Computed values

Crystal	System	Functional	Remark	Segregation energy from a substitutional site in bulk WSi2 (negative if bound) (most stable site) [eV]
Ru on W sites at the (211) twin boundary in C11b WSi2	Γ = 1/0.85 atoms/nm²	RPBE	not checked against measurements	-0.70